| crystal | symmetry | case | theory | remark | result | measured |
|---|---|---|---|---|---|---|
| HfZr2Zn3 | P4/mmm, No. 123 | - | DFT (PBEsol) | - | elastic modulus C33 157.2 GPa; elastic modulus C44 81.97 GPa; Poisson's ratio (Voigt–Reuss–Hill average) 0.312; longitudinal sound speed in the polycrystalline material 4.681 km s⁻¹; polycrystalline transverse sound velocity 2.447 km s⁻¹; θ_D from elastic constants 313.0 K | - |
| ramsdellite TiO2 | Pnma, No. 62 | - | PBE0 | - | computed largest gap near E_F 4.893 eV; computed ε(lowest unoccupied) − ε(highest occupied) 4.893 eV | TiO2 (phase not stated): band gap 3.05 eV (above 800 K) |
| Mg4AlSn (1 0 1) surface | P4/mmm, No. 123 | slab thickness = 7.7 Å | r2SCAN meta-GGA | - | electron work function 3.44 eV | - |
| TaWS2Se2 | R3m, No. 160 | bromine atom occupying a selenium lattice site (Br_Se) (next to 3 W), site fraction 1/8 | HSE06+D3(BJ) | doubtful: the average over energy may be far from the value at the Fermi level itself, and can even change the other way | average DOS within approximately ±0.4 eV of the Fermi level 0.209 states/eV per atom | - |